Simulation summary

C10H13AgO2S2 (P-1) by r²SCAN+rVV10 -> oxygen 2p occupation number per atom 4.7, occupied O 2p band center relative to the valence band maximum -3.73 eV, sulfur 3p occupation number per atom 3.9, occupied S 3p band center relative to the valence band maximum -3.53 eV